At the transition-state theory on RPBE with r²SCAN+rVV10's prefactor level, a single Mo adatom at a close-packed step, with In in every second site of its edge, of Mo(110) (remark: the same calculation in r2SCAN+rVV10 missed its lab check on barriers; the adatom is metastable, as it's lower once it enters or rearranges the surface; the added element's arrangement is assumed) shows a rate per path of descending the step by a hop (25 °C) of 1.6e-21 s⁻¹, a rate per path of descending the step by a hop (100 °C) of 1e-14 s⁻¹, a rate per path of descending the step by a hop (250 °C) of 5.5e-07 s⁻¹ and a rate per path of descending the step by a hop (400 °C) of 0.011 s⁻¹.
According to RPBE//rev-vdW-DF2, *SiF3N(CH3)2 → *N(CH3)2 + *SiF3 on the Si-terminated (111) facet of CoSi2 (remark: not checked against measurements) has a reaction energy (each species adsorbed separately) of -0.44 eV.
According to RPBE//r²SCAN+rVV10, the reaction MoCl5 → MoCl4* + Cl* (dissociative adsorption) on clean ruthenium (0001) surface (1.01 nm² cell) (remark: not checked against measurements) has an adsorption energy before reaction (negative if bound) of -3.00 eV and a reaction energy (from the separated reactants to the product, at the best site found) of -3.45 eV.
According to rev-vdW-DF2, the reaction CH3CH2C(O)CHCCC* → CH3CHC(O)CHCCC* + H* on Ir(211) (remark: not checked against measurements) has a reaction energy (each species adsorbed separately) of -0.46 eV.